DFT results

NbRuIrCu (space group Pmmm) / LDA / electronic density of states near the Fermi level (within about 0.4 eV) 0.771 states/eV per atom